Calculated properties

Formula; System; Method; Remark; Harmonic wavenumber [1/cm]; ν̃_harm with H replaced by ²H [1/cm]
α-cristobalite SiO₂(101) surface with 4.9 single silanol groups per nm²; "band of the symmetric Si-C stretch of CH3 bonded to Si (mixed with the symmetric Si-O stretch of O bonded to two Si; one mode per cell) at the reacting site before the step O-SiMe3* + ZnEt2 → O-ZnEt* + SiMe3Et (earlier: SiMe3(NMe2) binds at O-H and loses NMe2 as HNMe2), cell area 1.6 nm²"; r2SCAN+rVV10; "such values missed their lab check in r2SCAN+rVV10; less sure, as it couples to atoms that were held"; 600; 545